DFT results

the reaction Mo(NH3)(Cp)* → Mo(NH2)(Cp)* + H* on Mo/N-terminated β-Mo2N(001) by harmonic transition-state theory on optB88-vdW//rev-vdW-DF2 (remark: the same calculation in rev-vdW-DF2 missed its lab check on barriers) → log10(k_f/s⁻¹) at 200 °C 11.4, log10(k_f/s⁻¹) at 300 °C 11.6, log10(k_f/s⁻¹) at 400 °C 11.7, log10 of the site-normalized backward rate constant in s⁻¹ at unit coverages, 300 °C -0.7